Simulation summary

Task: estimate the r2SCAN+rVV10 result for C18H15AgN4O4 (space group P-1).
Answer: elastic constant C44 3.1 GPa, elastic constant C55 15.8 GPa, elastic constant C66 8.3 GPa, elastic constant C14 -1.0 GPa, elastic constant C15 15.8 GPa and elastic constant C16 -9.3 GPa

Q: What does r2SCAN meta-GGA give for Sc6P2SeS3 (space group C2/m)?
A: The elastic constant C46 is -10.1 GPa.

Task: estimate the r2SCAN meta-GGA result for VSiP (space group C2/m).
Answer: elastic constant C44 180 GPa, elastic constant C55 183 GPa, elastic constant C66 194 GPa, elastic constant C15 11.5 GPa, elastic constant C25 -8.3 GPa and elastic constant C35 25.9 GPa

Q: What does r2SCAN meta-GGA give for AgB3O5 (space group Pna21)?
A: The elastic constant C11 is 169 GPa, the elastic constant C12 is 113 GPa, the elastic constant C13 is 96.8 GPa, the elastic constant C22 is 287 GPa, the elastic constant C23 is 86.8 GPa and the elastic constant C33 is 165 GPa.

Q: What does r2SCAN meta-GGA give for Mg14ZnIn (space group P4/mmm)?
A: The elastic constant C11 is 73.4 GPa, the elastic constant C12 is 16.9 GPa, the elastic constant C13 is 35.1 GPa, the elastic constant C33 is 54.7 GPa, the elastic constant C44 is 27.3 GPa and the elastic constant C66 is 14.9 GPa.

Q: What does r2SCAN+rVV10 give for Sr3Ge2As4 (space group P21/c)?
A: The elastic constant C44 is 45.1 GPa, the elastic constant C55 is 43.6 GPa, the elastic constant C66 is 33.3 GPa, the elastic constant C15 is -12.1 GPa, the elastic constant C25 is 12.6 GPa and the elastic constant C35 is -0.7 GPa.

Task: estimate the r2SCAN+rVV10 result for Ba5Sb4 (space group Cmce).
Answer: elastic constant C44 14.1 GPa, elastic constant C55 19.7 GPa and elastic constant C66 7.5 GPa

Task: estimate the r2SCAN+rVV10 result for ScTaS4 (space group P2/m).
Answer: elastic constant C11 143 GPa, elastic constant C12 27.9 GPa, elastic constant C13 9.2 GPa, elastic constant C22 149 GPa, elastic constant C23 8.1 GPa and elastic constant C33 40.0 GPa

Q: What does r2SCAN meta-GGA give for ScCu2Zn5 (space group Immm)?
A: The elastic constant C11 is 91.6 GPa, the elastic constant C12 is 102 GPa, the elastic constant C13 is 68.6 GPa, the elastic constant C22 is 147 GPa, the elastic constant C23 is 88.9 GPa and the elastic constant C33 is 177 GPa.

Q: What does r2SCAN+rVV10 give for Si(SO4)2 (space group C2/m)?
A: The elastic constant C44 is 8.9 GPa, the elastic constant C55 is 19.4 GPa, the elastic constant C66 is 8.6 GPa, the elastic constant C15 is -0.9 GPa, the elastic constant C25 is -1.8 GPa and the elastic constant C35 is -21.4 GPa.

Q: What does r2SCAN meta-GGA give for BaAuAl2 (space group Cmcm)?
A: The elastic constant C11 is 130 GPa, the elastic constant C12 is 25.6 GPa, the elastic constant C13 is 45.2 GPa, the elastic constant C22 is 81.2 GPa, the elastic constant C23 is 23.1 GPa and the elastic constant C33 is 102 GPa.

Task: estimate the r2SCAN+rVV10 result for Ti2NbTe6 (space group C2/m).
Answer: elastic constant C11 38.9 GPa, elastic constant C12 15.0 GPa, elastic constant C13 27.4 GPa, elastic constant C22 85.9 GPa, elastic constant C23 16.0 GPa and elastic constant C33 49.7 GPa

Task: estimate the r2SCAN meta-GGA result for Ca2MnCu3As4 (space group P-4m2).
Answer: elastic constant C11 121 GPa, elastic constant C12 63.3 GPa, elastic constant C13 54.8 GPa, elastic constant C33 142 GPa, elastic constant C44 42.1 GPa and elastic constant C66 25.0 GPa

Task: estimate the r2SCAN meta-GGA result for LaY2Ga4 (space group Immm).
Answer: elastic constant C11 151 GPa, elastic constant C12 42.2 GPa, elastic constant C13 31.4 GPa, elastic constant C22 120 GPa, elastic constant C23 38.5 GPa and elastic constant C33 160 GPa

Task: estimate the r2SCAN+rVV10 result for C8H5BrO4 (space group P-1).
Answer: elastic constant C24 7.5 GPa, elastic constant C25 7.6 GPa, elastic constant C26 2.0 GPa, elastic constant C34 13.7 GPa, elastic constant C35 18.5 GPa and elastic constant C36 9.0 GPa

Task: estimate the r2SCAN meta-GGA result for Sc3Ag (space group Immm).
Answer: elastic constant C44 25.2 GPa, elastic constant C55 45.7 GPa and elastic constant C66 48.8 GPa